compound	space group	system	theory	remark	result
amorphous InGaZnO_x (In/Ga/Zn molar ratio 5/1/3)	-	metal atom (of those within 4 Å) whose 1s level changes most at interstitial H (charge +1)	r2SCAN ΔSCF	not checked against measurements; a learned potential made the glass; without the cell's charged background, about 0.2 eV higher per unit of positive charge; some sites aren't minima in HSE06; some sites include a lasting rearrangement of the glass	core-level In 3d binding-energy shift (relative to its element's mean in the defect-free film, mean over 14 sites where that is In) 0.23 eV; core-level In 3d binding-energy shift (relative to its element's mean in the defect-free film, lowest of 14 sites where that is In) -0.20 eV; core-level In 3d binding-energy shift (relative to its element's mean in the defect-free film, highest of 14 sites where that is In) 0.78 eV; core-level In 3d binding-energy shift (relative to its element's mean in the defect-free film, mean over the 9 sites where it's bonded to 5 O) 0.27 eV; core-level In 3d binding-energy shift (relative to its element's mean in the defect-free film, mean over the 5 sites where it's bonded to 6 O) 0.16 eV; core-level Zn 2p binding-energy shift (relative to its element's mean in the defect-free film, mean over 8 sites where that is Zn) 0.14 eV
N vacancy close to the GaN(1-100)/SiO2 interface	-	in the GaN, 0.5 Å away from interface 1	TASK	one site in one model; the defect moves or rebonds away from this site; includes a wider rearrangement of the stack; the same calculation in HSE06 missed its lab check	transition level above valence band of GaN (+3/+1) 1.29 eV
Si2H6* → SiH3SiH2* + H* on Ru(10-15) already carrying 8.9 × 10¹⁴ O adatoms/cm²	-	slab cell with a surface area of 1.35 nm²	r2SCAN+rVV10//rev-vdW-DF2	the same calculation in rev-vdW-DF2 missed its lab check on clean surfaces' barriers; the search may have missed a lower arrangement of the layer; the barrier may be too low, as DFT didn't follow the whole path	energy of the transition state relative to the gas-phase reactant -1.29 eV
ordered AlSb0.75As0.25	P-43m	tellurium substituting for arsenic (Te_As), chemically ordered alloy	DD-RSH-CAM	a further charge may be stable; this method missed its lab check	highest stable charge 1 e; lowest stable charge 0.00 e
wurtzite AlN(0001) film sandwiched between two Pt(111) electrodes under short-circuit boundary conditions	-	8 cation planes thick, fcc Pt strained to fit the film, abrupt single-domain model, with 1 N removed and 1 O added for each outermost cation at its top interface, at the top electrode	PBEsol on r2SCAN+rVV10 geometries	the same calculation in r2SCAN+rVV10 missed its lab check; an electrode reconstructed; includes any change in the interface's bonding	change in the electron barrier on polarization switching (pointing away from the electrode minus toward it) 1.86 eV
amorphous InGaZnO_x (In/Ga/Zn molar ratio 1/1/2)	-	In atom (neighbours O at 2.12, 2.12, 2.31 and 2.32 Å; nearest metal Zn at 3.01 Å; 1.96 Å from the defect) with the most spin in its sphere at an O vacancy holding one H (charge 0; as H on metal; the missing O was bonded to 2 In and 2 Zn; nearest metals In at 2.0 Å, Zn at 2.1 Å, In at 2.2 Å, Zn at 2.2 Å and Zn at 3.5 Å)	LAK on r2SCAN geometries	a learned potential made the glass; this form is never the stable one in HSE06	net s spin on the atom (in its PAW sphere) 0.195 electrons; net p spin on the atom (in its PAW sphere) 0.105 electrons; net d spin on the atom (in its PAW sphere) -0.007 electrons
K atom dissolved interstitially in amorphous WSi2	-	seeded in the largest open-volume sites and relaxed, site-averaged	PBEsol on r2SCAN geometries	not checked against measurements; a learned potential made the glass	solution energy (against bulk K) 2.81 eV
SiCl4 adsorbed on the Ni/Si-terminated (111) surface of NiSi precovered with 1.3 iPr-amd per nm²	-	1.54 nm² cell, iPr-amd: N,N'-diisopropylacetamidinate	rev-vdW-DF2	this method missed its lab check on clean surfaces; the clean surface's cell may differ in width	change in adsorption energy from the clean surface (positive if weaker) -0.06 eV